Simulation summary

formula & system & theory & remark & result \\
\hline
a free-standing (111) film of 3 cation layers cut from polar orthorhombic (Pca21) HfO2 & polar axis c, with 1 × (OH⁻ added on the positive face and H⁺ added on the negative face) per 45 Å² cell & r²SCAN+rVV10 & not checked against measurements & ⟨q$_{Bader}$⟩ of cations in cation layer 1 (numbered from the surface that P points to) 2.65 e; ⟨q$_{Bader}$⟩ of cations in cation layer 2 (numbered from the surface that P points to) 2.66 e; ⟨q$_{Bader}$⟩ of cations in cation layer 3 (numbered from the surface that P points to) 2.64 e \\
vacuum-separated Hf$_{0.5}$Zr$_{0.5}$O$_{2}$ (111) slab containing 5 cation planes and constructed from the non-centrosymmetric orthorhombic structure (space group Pca2_1) & polarization along the c axis, alternating Hf/Zr layers, coverage of 2 H$_{2}$O per 45 Å² on each surface & r²SCAN+rVV10 & not checked against measurements & ⟨q$_{Bader}$⟩ of cations in cation layer 1 (numbered from the surface that P points to) 2.67 e; ⟨q$_{Bader}$⟩ of cations in cation layer 2 (numbered from the surface that P points to) 2.67 e; ⟨q$_{Bader}$⟩ of cations in cation layer 3 (numbered from the surface that P points to) 2.67 e; ⟨q$_{Bader}$⟩ of cations in cation layer 4 (numbered from the surface that P points to) 2.68 e; ⟨q$_{Bader}$⟩ of cations in cation layer 5 (numbered from the surface that P points to) 2.67 e \\
vacuum-separated ZrO$_{2}$ (001) slab containing 6 cation planes and constructed from the tetragonal structure (space group P42/nmc) & indexing cell 3.6 × 3.6 × 5.2 Å, biaxial strain: +1.5%, adsorbates: none & r²SCAN+rVV10 & not checked against measurements; it may have no barrier to the lower form; only metastable & average cation Bader charge in cation layer 1 from the surface (averaged over both surfaces) 2.60 e; average cation Bader charge in cation layer 2 from the surface (averaged over both surfaces) 2.67 e; average cation Bader charge in cation layer 3 from the surface (averaged over both surfaces) 2.68 e \\